## Ti₂CrN₃ in P-3m1, No. 164
DFT-PBEsol results
net moment: 0.3 μB/atom

## A15 vanadium-gallium
DFT-PBE results
remark: doubtful
net moment: 0.2 μB/atom